hybrid DFT (HSE06) gives the neutral point defect Arᵢ in monoclinic Ba₂CuO₇Si₂ (24-atom host supercell) a calculated highest occupied to lowest unoccupied eigenvalue gap of 3.508 eV, a net magnetic moment of the simulation cell (spin only) of 2 μB and a maximum site-projected spin moment of 0.756 μB.

HSE06+D3(BJ) gives the point defect Cl_S in BFS (No. 38) (1 out of 8) a calculated highest occupied to lowest unoccupied eigenvalue gap of 0.000 eV.